Calculated properties

Task: estimate the DFT (r2SCAN) result for Ho$_6$Zn$_{23}$ (space group Fm-3m, no. 225).
Answer: mean phonon frequency ⟨ω⟩ for Ho atoms 99 cm-1 and mean phonon frequency ⟨ω⟩ for Zn atoms 140 cm-1

Task: estimate the DFT (r2SCAN) result for ilmenite NaBiO$_3$ (space group R-3, no. 148).
Answer: mean phonon frequency ⟨ω⟩ for Na atoms 184 cm-1, mean phonon frequency ⟨ω⟩ for Bi atoms 150 cm-1 and mean phonon frequency ⟨ω⟩ for O atoms 402 cm-1

Task: estimate the DFT (r2SCAN) result for AgRuF6 (space group P-31c).
Answer: mean phonon frequency ⟨ω⟩ for Ag atoms 84 cm-1, mean phonon frequency ⟨ω⟩ for Ru atoms 279 cm-1 and mean phonon frequency ⟨ω⟩ for F atoms 303 cm-1

Q: What does DFT (r2SCAN) give for SrYO(BO$_3$) (space group Pnma, no. 62)?
A: The mean phonon frequency ⟨ω⟩ for Sr atoms is 150 cm-1, the mean phonon frequency ⟨ω⟩ for Y atoms is 191 cm-1, the mean phonon frequency ⟨ω⟩ for B atoms is 882 cm-1 and the mean phonon frequency ⟨ω⟩ for O atoms is 449 cm-1.

Q: What does DFT (r2SCAN) give for AlCr$_5$S$_8$ (space group F-43m, no. 216)?
A: The mean phonon frequency ⟨ω⟩ for Al atoms is 305 cm-1, the mean phonon frequency ⟨ω⟩ for Cr atoms is 221 cm-1 and the mean phonon frequency ⟨ω⟩ for S atoms is 269 cm-1.

Task: estimate the DFT (r2SCAN) result for rock salt GaN.
Answer: mean phonon frequency ⟨ω⟩ for Ga atoms 206 cm-1 and mean phonon frequency ⟨ω⟩ for N atoms 462 cm-1

Task: estimate the r²SCAN+rVV10 result for HgCdSeS (space group R3m, no. 160).
Answer: average phonon wavenumber 136 cm-1, θ$_D$ (from mean phonon frequency) 261 K, largest phonon band gap 42 cm-1, energy of zero-point lattice vibrations 25.3 meV/atom and specific isochoric heat capacity c$_v$ at T = 298 K 0.224 kJ/(kg K)

Q: What does DFT (r2SCAN) give for Ag2MnCr2S6 (space group C2/m)?
A: The mean phonon frequency ⟨ω⟩ for Ag atoms is 78 cm-1, the mean phonon frequency ⟨ω⟩ for Mn atoms is 237 cm-1, the mean phonon frequency ⟨ω⟩ for Cr atoms is 239 cm-1 and the mean phonon frequency ⟨ω⟩ for S atoms is 271 cm-1.